Calculated properties

Calculations on CuRh$_2$ScB [P4/mmm, tetragonal] with r²SCAN yield a N(E) within ~0.2 eV of E$_F$ of 0.310 states/eV per atom.

With r2SCAN+rVV10, we obtain for ZnCo$_4$Cr$_3$ [R-3m, rhombohedral] a N(E) within ~0.2 eV of E$_F$ of 0.762 states/eV per atom, a spin polarization around the Fermi energy of 74.18 % and a max. atomic spin moment m$_s$ of 1.388 Bohr magnetons.